Crystal	Case	Method	Result
gaseous Mn(OAc)2	name: bis(acetato)manganese	ωB97M-V//ωB97X-D3(BJ)	O 2p character of the vertically ionized orbital 63 %; Mn 3d character of the vertically ionized orbital 32 %; rms radius of the orbital vacated by ionization without geometry relaxation 1.6 Å
gaseous ZnH(OiPr)	name: hydrido(isopropoxo)zinc	ωB97M-V//ωB97X-D3(BJ)	O 2p character of the vertically ionized orbital 74 %; C 2p character of the vertically ionized orbital 17 %; rms radius of the orbital vacated by ionization without geometry relaxation 1.4 Å